Calculated properties

| Compound | System | Theory | Remark | Core-level Ir 4f7/2 binding energy (from the Fermi level, calibrated to one measured line) [eV] | Core-level Ir 4f7/2 binding-energy shift (relative to the substrate's own line) [eV] |
|---|---|---|---|---|---|
| adsorbate-free Ir (111) facet | surface Ir atom (bonded to 9 Ir, and to C and Co of the adsorbate; 0.3 Å above the adsorbate-free surface's top heavy atom; one of 2 alike) beside reacted dicobalt hexacarbonyl tert-butylacetylene (split into C10H9Co2O4 (on Ir), 2 × CO (on Ir) and H (on Ir)), at a coverage of 0.63/nm² | RPBE ΔSCF on r2SCAN+rVV10 geometries | its lab check passed, but had no case like this; other products may be lower | 61.02 | 0.21 |